First-principles data

| Crystal | Space group | Method | Remark | Result |
|---|---|---|---|---|
| Y2Ni2Sn3 | Cmcm | r²SCAN | - | ⟨ε_2^inter⟩ (800–2500 nm) 27 |
| hexagonal Cs2NaFeF6 | R-3m | r2SCAN+U | - | linear pressure coefficient of E_g 12.8 meV/GPa; computed volumetric deformation potential of the energy gap -0.50 eV; computed slope of the minimum direct gap vs. ln(V/V_0) -0.50 eV; volume scaling exponent of the magnetic moment 0.00; bulk modulus 38.8 GPa |
| Sc6MoAs2 | P-62m, #189 | r²SCAN | - | CIELAB lightness 75; colour parameter a* 7; CIELAB b* (+ yellow, − blue) 6; C*_ab 9 |
| Rb4NaTl3I8 | R-3m | r2SCAN+rVV10 | - | ΔE_f -1.3 eV/atom |
| Ba4Pt3Ga | Pmm2, #25 | r²SCAN | - | average atomic basin volume of barium from Bader analysis 29.4 Å^3; average atomic basin volume of platinum from Bader analysis 34.5 Å^3; average atomic basin volume of gallium from Bader analysis 29.4 Å^3 |
| KGe | I41/acd, #142 | r²SCAN | - | per-atom electron population of the occupied K(3p) states 6.0; occupied K 3p band centre relative to the VBM -15.01 eV; per-atom electron population of the occupied Ge(4s) states 1.6; occupied Ge 4s band centre relative to the VBM -7.00 eV; per-atom electron population of the occupied Ge(4p) states 3.0; occupied Ge 4p band centre relative to the VBM -1.58 eV |
| La5RuSn2 | Pbam, #55 | r²SCAN | metallic, and in good metals electrons carry most of the heat | Pugh's ratio B/G 2.10; longitudinal sound velocity 3.46 km/s; transverse sound velocity 1.87 km/s; average sound velocity 2.09 km/s; characteristic Debye temperature Θ 196 K; amorphous limit of the lattice thermal conductivity 0.40 W/m-K |
| Np2MnIr3 | R-3m, #166 | r²SCAN | - | per-atom electron population of the occupied Ir(5d) states 7.9; E_F-referenced center of mass of the occupied Ir 5d partial DOS -3.09 eV |
| Nd2Ni7P4 | Pmn21, #31 | r²SCAN | - | CIELAB lightness 73; colour parameter a* 3; CIELAB b* (+ yellow, − blue) 5; C*_ab 6 |
| AgCl3 | R-3m, #166 | r2SCAN+rVV10 | - | average atomic basin volume of silver from Bader analysis 18.8 Å^3; average atomic basin volume of chlorine from Bader analysis 27.5 Å^3 |
| ordered Mg0.5Zn0.5Se | P-4m2, #115 | r2SCAN+rVV10 | - | main component V_zz of the EFG tensor at Mg -0.34 ×10²¹ V/m²; EFG asymmetry parameter η at the Mg site 0.00; Mg NQCC (absolute value) 1.62 MHz; highest nuclear quadrupole resonance frequency of magnesium 0.486 MHz; main component V_zz of the EFG tensor at Zn 0.72 ×10²¹ V/m²; EFG asymmetry parameter η at the Zn site 0.00 |
| Na5AgCl6 | C2/m, #12 | HSE06 | - | computed energy gap 4.8 eV |
| C18H36N8O8S2 | P-1, #2 | r2SCAN+rVV10 | - | Pugh's ratio B/G 2.25; longitudinal sound velocity 4.93 km/s; transverse sound velocity 2.60 km/s; average sound velocity 2.91 km/s; characteristic Debye temperature Θ 425 K; amorphous limit of the lattice thermal conductivity 1.4 W/m-K |
| CsMo(SO4)2 | P-3 | r2SCAN+U | - | elastic constant C11 58.6 GPa; elastic constant C12 15.0 GPa; elastic constant C13 17.8 GPa; elastic constant C33 33.7 GPa; elastic constant C44 21.6 GPa; elastic constant C14 0.4 GPa |
| Mg2Pd5Sb | Pbam, #55 | r²SCAN | - | optical absorption per unit volume of a small spherical particle in water between 400 and 700 nm 20 μm²/μm³; optical absorption per unit volume of a small spherical particle in water between 700 and 1350 nm 4.9 μm²/μm³ |
| Sr4CrTaO8 | Cmmm, #65 | r2SCAN+U | - | elastic constant C44 68.3 GPa; elastic constant C55 108 GPa; elastic constant C66 69.8 GPa |
| Y2InSn3 | Cmmm | r²SCAN | - | mean Bader charge on yttrium atoms 1.51 e; mean Bader charge on indium atoms -0.31 e; mean Bader charge on tin atoms -0.90 e |
| vacancy-ordered double perovskite Cs2HfI6 | - | r2SCAN+rVV10 | - | per-atom electron population of the occupied Cs(5p) states 6.0; occupied Cs 5p band centre relative to the VBM -7.50 eV; per-atom electron population of the occupied Hf(5d) states 2.6; per-atom electron population of the occupied I(5p) states 5.4; occupied I 5p band centre relative to the VBM -1.50 eV |
| KEu2F8 | C2/m, #12 | r²SCAN | - | per-atom electron population of the occupied F(2p) states 5.5; E_F-referenced center of mass of the occupied F 2p partial DOS -1.73 eV |
| Ba2Ca2BiPO | I4mm | r2SCAN+rVV10 | - | shear modulus μ 30.3 GPa; Young modulus 74.8 GPa; lateral contraction ratio ν 0.23; volumetric mass density 5.13 g/cc; bulk modulus 46.2 GPa; universal anisotropy 0.58 |
| Sr2Pt3CuAl4 | P-4m2, #115 | r²SCAN | - | interband ε_2 at 3 eV 4.2; interband ε_2 at 5 eV 5.1 |
| Mn6SbO12 | R-3 | r2SCAN+U | - | magnetization M 1.2 μB/atom |
| SrCaMgAg | F-43m | r²SCAN | - | volume 30 Å3/atom |
| Rh3In4 | R-3m | r²SCAN | - | elastic constant C11 221 GPa; elastic constant C12 107 GPa; elastic constant C13 92.4 GPa; elastic constant C33 218 GPa; elastic constant C44 48.4 GPa; elastic constant C14 -4.5 GPa |
| Y3Ga5ZrO14 | P321, #150 | r²SCAN | - | elastic constant C11 185 GPa; elastic constant C12 119 GPa; elastic constant C13 103 GPa; elastic constant C33 305 GPa; elastic constant C44 21.5 GPa; elastic constant C14 -4.0 GPa |
| AgNiSbS3 | P212121, #19 | r²SCAN | - | shear modulus μ 10.4 GPa; Young modulus 28.1 GPa; lateral contraction ratio ν 0.36; volumetric mass density 5.00 g/cc; bulk modulus 29.4 GPa; universal anisotropy 1.2 |
| Mg4Pt15Sn | P4/mmm, #123 | r²SCAN | - | CIELAB lightness 84; colour parameter a* -2; CIELAB b* (+ yellow, − blue) 0.00; C*_ab 2 |
| Sr2PdGe2 | C2/m | r²SCAN | metallic, and in good metals electrons carry most of the heat | Pugh's ratio B/G 1.96; longitudinal sound velocity 3.93 km/s; transverse sound velocity 2.16 km/s; average sound velocity 2.41 km/s; characteristic Debye temperature Θ 243 K; amorphous limit of the lattice thermal conductivity 0.52 W/m-K |
| Ge3(PO4)F3 | P1, #1 | r2SCAN + SOC | - | spin splitting of the valence band 0.00 meV; CB spin splitting 3 meV; coefficient α of the linear-in-k spin splitting in the conduction band 0.06 eV Å |
| MgPd5In2 | I4/mmm, #139 | r²SCAN | - | mean Bader charge on magnesium atoms 1.59 e; mean Bader charge on palladium atoms -0.58 e; mean Bader charge on indium atoms 0.66 e |
| Co2FeS4 | P4122, #91 | r²SCAN | - | d_NN(Co–S) 2.21 Å; d_NN(Fe–S) 2.40 Å |
| Ru2ZrIn | Fm-3m | r²SCAN | - | DOS at the Fermi level 0.98 per eV per atom |